DFT results

We ran r2SCAN meta-GGA on SrCoRuAs2 [I-4m2, no. 119] and found that its CIELAB lightness L* is 73, its a* is -1, its b* value is 9 and its chroma C* is 9.

We ran r2SCAN meta-GGA on CaRuIrGe2 [I-4m2, no. 119] and found that its CIELAB lightness L* is 73, its a* is 3, its b* value is 7 and its chroma C* is 7.

We ran r2SCAN meta-GGA on Y8As4P3S [R-3m, no. 166] and found that its CIELAB lightness L* is 66, its a* is 0.00, its b* value is 2 and its chroma C* is 2.

When HfCuGaGe [P4/nmm, no. 129] is calculated with r2SCAN meta-GGA, the CIELAB lightness L* is 73, the a* is 8, the b* value is 1 and the chroma C* is 8.

We ran r2SCAN meta-GGA on CaPdCuSi2 [I-4m2, no. 119] and found that its CIELAB lightness L* is 77, its a* is 5, its b* value is 15 and its chroma C* is 16.

When HfTaB2 [Amm2, no. 38] is calculated with r2SCAN meta-GGA, the CIELAB lightness L* is 75, the a* is 0.00, the b* value is 7 and the chroma C* is 7.

When TiV3Al2C2 [P3m1] is calculated with r2SCAN meta-GGA, the CIELAB lightness L* is 73, the a* is -1, the b* value is -1 and the chroma C* is 1.

When Ca2Pd4Sn3Bi [P-4m2] is calculated with r2SCAN meta-GGA, the CIELAB lightness L* is 82, the a* is 1, the b* value is 26 and the chroma C* is 26.

When Ti3CTe3 [P21/m] is calculated with r2SCAN+rVV10, the CIELAB lightness L* is 70, the a* is 3, the b* value is 1 and the chroma C* is 3.

When Sr3PdPt8 [R-3m, no. 166] is calculated with r2SCAN meta-GGA, the CIELAB lightness L* is 82, the a* is -1, the b* value is 5 and the chroma C* is 5.

We ran r2SCAN meta-GGA on SrPd2SiAs [I4mm, no. 107] and found that its CIELAB lightness L* is 72, its a* is 11, its b* value is 5 and its chroma C* is 12.

We ran r2SCAN meta-GGA on PaTcH5 [Immm] and found that its CIELAB lightness L* is 73, its a* is 4, its b* value is -2 and its chroma C* is 5.

When Sr2PtGe2 [C2/m, no. 12] is calculated with r2SCAN meta-GGA, the CIELAB lightness L* is 73, the a* is -1, the b* value is 5 and the chroma C* is 5.

We ran r2SCAN meta-GGA on Ti2CoRh [Fm-3m, no. 225] and found that its CIELAB lightness L* is 76, its a* is 2, its b* value is -3 and its chroma C* is 4.

We ran r2SCAN meta-GGA on Lu2RhIr [Fm-3m, no. 225] and found that its CIELAB lightness L* is 81, its a* is -2, its b* value is 34 and its chroma C* is 34.

We ran r2SCAN meta-GGA on YAg2Zn9 [R-3m, no. 166] and found that its CIELAB lightness L* is 83, its a* is 1, its b* value is -4 and its chroma C* is 4.